Calculated properties

When Co on La's site in hexagonal La2O3 (P-3m1) is calculated with HSE, the d_min(Co–O), q = 0 is 1.81 Å, the off-center distance of the Co dopant, charge state 0 is 0.75 Å, the d_min(Co–O), q = -1 is 1.98 Å, the off-center distance of the Co dopant, charge state -1 is 0.80 Å, the d_min(Co–O), q = -2 is 1.90 Å and the off-center distance of the Co dopant, charge state -2 is 1.09 Å.
We ran r2SCAN on HSE06 geometries on a pair made of a silicon-for-hafnium substitution and a silicon-for-hafnium substitution in ZrHfO4 (Pc) (polar orthorhombic phase, Hf and Zr in alternate (001) planes, charge -1, spin 1/2, about C1 symmetry, nucleus: O with 1 Si at 1.67 Å and 2 Zr at 2.19 to 2.38 Å, 2.38 Å from the atom with the most spin) (remark: this charge is never the stable one; in a test radical the isotropic part was over 25% off the all-electron value) and found that its ¹⁷O isotropic hyperfine coupling constant is -5.64 MHz and its electron–nuclear dipolar coupling constant T for ¹⁷O (A∥ = A_iso + 2T) is -3.29 MHz.